First-principles data

Crystal; Case; Method; Remark; log10 uptake-rate ratio, Cu(100) over SiO₂, at 350 °C (lower bound); Upper limit of log10(R_Cu(100)/R_SiO₂) for uptake at 350 °C
bare Cu(100) versus amorphous SiO2 with 4.1 OH per nm²; initial uptake of (cyclopentadienyl)tris(dimethylamido)hafnium with no inhibitor, precursor at 10 Pa; transition-state theory on r²SCAN+rVV10 (no better than guessing on published processes); "this method missed its lab check on sticking probabilities; first steps on ideal surfaces, not a film's selectivity; one patch of a glass that a learned potential made; the limits are for a further step that takes 1 s or no time; the slab has a lower form; this approach missed its lab check on selectivity; uptake on Cu(100) may be too high"; -2.2; -0.6